Computed values

CuSeO4 [Pnma] | r2SCAN | number of 3d electrons per copper atom in filled states: 9.2 | occupied Cu 3d band center relative to the valence band maximum: -2.06 eV | number of 4p electrons per selenium atom in filled states: 1.4 | occupied Se 4p band center relative to the valence band maximum: -6.54 eV | number of 2p electrons per oxygen atom in filled states: 4.9 | occupied O 2p band center relative to the valence band maximum: -3.57 eV